| crystal | space group | method | mean energy of a set of vacancies [eV] |
|---|---|---|---|
| zirconium vanadium silicide (Zr2VSi2) | P4/mbm | DFT-r2SCAN | 2.56 |
| lithium zinc silicide (Li2ZnSi) | P63/mmc | DFT-r2SCAN | 1.24 |
| titanium manganese germanide (TiMnGe) | Pnma | DFT-r2SCAN | 1.90 |
| calcium nickel silicide (Ca2NiSi3) | Fddd | DFT-r2SCAN | 2.14 |
| Nb-Co-Al compound Nb2CoAl3 | P4/mmm | DFT-r2SCAN | 1.52 |
| titanium iron cobalt silicide (TiFeCoSi) | R-3m | DFT-r2SCAN | 0.94 |
| Ho2ScIr2Si3 | Cmcm | DFT-r2SCAN | 1.86 |
| Mn5FeCo6 | Cmmm | DFT-r2SCAN | 2.28 |
| ruthenium aluminum silicide (Ru4Al2Si) | Pnma | DFT-r2SCAN | 1.48 |
| B33 NiZr | - | DFT-r2SCAN | 2.24 |
| Co-Zn-Al compound Co8ZnAl7 | Pm-3m | DFT-r2SCAN | 1.68 |
| calcium yttrium aluminum silicide (CaYAlSi) | Amm2 | DFT-PBEsol | 1.89 |